one F atom on defective freestanding ML h-BN (single V_B), position: landing site
functional: RPBE-D3(0) on r2SCAN+rVV10 geometries
size of the largest atomic moment that opposes the main one (in its PAW sphere): 0.54 μB
size of the largest atomic moment (in its PAW sphere): 0.54 μB